WC run on AlAsGaSb (space group R3m), (11-20) surface plane, 8.3 Å thin film (remark: doubtful: it includes the strain energy of another functional's geometry) finished: surface energy = 0.6 J m⁻²
PBE+D3(BJ) run on ferroelectric NNaO2, neutral missing O atom (VO), vs. pure elements, 32 atoms/cell (remark: doubtful: it includes the strain energy of another functional's geometry) finished: formation energy = 2.8 eV
DFT-PBEsol run on rock-salt AlAs (space group Fm-3m), Cd substituting for Al, 1 in 16 finished: substitution energy E_sub = 0.7 eV
DFT-r2SCAN run on S2Se2TaW (space group Cm), 2D sheet, N = 2 layers (remark: doubtful) finished: work function = 5.9 eV
PBE+D3(BJ) run on ordered WS0.5Se1.5 (space group Pmn2_1), neutral missing Se atom (VSe) (site 3 of 3), calculated in a cell of 24 atoms finished: mean outward relaxation of the nearest neighbours around the defect = -0.080 Å, maximum atomic displacement in the host lattice = 0.134 Å
optB88-vdW+U run on ordered Mg0.5Zn0.5O (space group P3m1), neutral missing Mg atom (VMg), +2% biaxial strain in the (0001) plane, 36-atom supercell finished: net spin magnetization integrated over the cell = 2 μ_B, highest spin moment of any atom = 0.273 μ_B
PET-OMat-S (machine-learned potential) run on Al3As2Sb (space group I-4m2) finished: mean atomic volume = 26 Å3/atom
PBE+D3(BJ) run on S2W (space group P6_3/mmc), Ga atom occupying a W lattice site (GaW), 12.5% Ga-doped (remark: doubtful) finished: calculated largest energy gap near the Fermi level = 0.573 eV [observed: undoped S2W (P63/mmc): band gap 1.3 eV (approximate)]
HSE06@PBE run on ordered CdS0.5Se0.5 (space group P-4m2) finished: calculated electronic band gap = 1.6 eV
DFT-PBEsol run on Br2ClGe3I6Rb3 (space group Cm) finished: density = 4.302 g/cc, ⟨d_NN⟩ = 2.873 Å, unit cell dimension a = 13.45 Å, cell parameter along the b axis = 8.257 Å, c-axis length = 9.968 Å, angle β between the conventional lattice vectors a and c = 93.46 deg
DFT-PBE run on SSeTi, Bi atom occupying a Se lattice site (BiSe) in a sheet, substituted fraction x = 1/12 finished: unit cell dimension a = 3.457 Å, geometric thickness (center to center of the outermost atoms) = 3.464 Å, average distance from the impurity site to the 3 nearest atoms = 3.099 Å, ΔA_atom/A_atom = -1.055 %
DFT-r2SCAN run on SnGeS3 (space group P21/c), sheet, 1 layer finished: electron affinity = 3.7 eV
vdW-DF-cx run on BiBr6Sb (space group C2), 2D sheet, N = 2 layers finished: cleaving energy = 0.2 J m⁻²
DFT-PBEsol run on Al4As2GaP3 (space group Cm) finished: unit cell dimension a = 6.799 Å, cell parameter along the b axis = 3.925 Å, c-axis length = 16.18 Å
DFT (LDA) run on ferroelectric LiNbO3 (space group R3c), (11-20) surface plane, 7.8 Å thin film finished: ionization energy = 7.3 eV
DFT-PBEsol run on C2SiZr (space group R3m), (11-20) surface plane, 9.9 Å thin film finished: ionization energy = 3.3 eV
GFN1-xTB (tight binding) run on Al2Ga2SbAs3 (space group Cmm2) finished: mean atomic volume = 24 Å3/atom
GFN1-xTB (tight binding) run on Mo3S4Se4W (space group Cm), vanadium atom occupying a Mo lattice site (site 3 of 3), 16.7% V-doped finished: calculated largest energy gap near the Fermi level = 0.389 eV, calculated HOMO-LUMO energy gap ΔE_HL = 0.000 eV
revPBE+D3(BJ) run on H4O3Sr (space group Pmc2_1), 2D sheet, 1L finished: hole effective mass (harmonic mean over directions) = 1.352 m_e
DFT-PBE run on 6H-ZnS (space group P63mc), neutral Zn interstitial, 36-atom cell, S-rich finished: formation energy = 4.5 eV
DFT-r2SCAN run on N5Ti4V (space group Immm), (001) surface plane, 22.2 Å thin film finished: work function = 3.0 eV
RPBE run on Zr2Sn2SeS7, sheet (remark: doubtful) finished: ionization energy = 6.4 eV
DFT-PBE run on ordered Ge0.625Si0.375 (space group R3m), Al atom occupying a Si lattice site (AlSi) (site 1 of 3), substituted fraction x = 1/12 (remark: doubtful: it includes the strain energy of another functional's geometry) finished: substitution energy E_sub = 0.3 eV
DFT-PBE run on Al2GaInO6 (space group R3), Si atom occupying an Al lattice site (SiAl) (site 1 of 2), 12.5% Si-doped finished: calculated largest energy gap near the Fermi level = 2.685 eV, calculated HOMO-LUMO energy gap ΔE_HL = 0.000 eV
DFT-PBEsol run on B2MnMoO6 (space group R-3) finished: highest spin moment of any atom = 4.339 μ_B
PET-OMat-S+D3(BJ) (machine-learned potential) run on ordered Si1.5Ge1.5N4 (space group Pm) finished: ΔH_mix relative to Si3N4 (P63/m) and Ge3N4 (P63/m) = 14.46 meV per atom
DFT-PBE run on BaGeLi2S4 (space group I-42m), (100) surface plane, 6.7 Å thin film finished: ionization energy = 6.1 eV
MACE-MPA-0 (machine-learned potential) run on AlAs6Ga3In2 (space group Pm), neutral missing In atom (VIn) (site 1 of 2), vs. pure elements, 24 atoms/cell finished: formation energy = 2.1 eV
DFT-r2SCAN run on Ta2W (space group P4/mmm), neutral missing W atom (VW), calculated in a cell of 24 atoms finished: mean outward relaxation of the nearest neighbours around the defect = -0.028 Å, maximum atomic displacement in the host lattice = 0.044 Å
SevenNet-l3i5 (machine-learned potential) run on BaSnO2 (space group P21/c) finished: K_0 = 43 GPa
DFT (LDA) run on ordered AlP0.8As0.2 (space group R3m), (11-20) surface plane, 3.9 Å thin film (remark: doubtful: it includes the strain energy of another functional's geometry) finished: surface energy = 0.9 J m⁻²
DFT-r2SCAN run on Ga3SeTe2, 2D sheet finished: ionization energy = 5.4 eV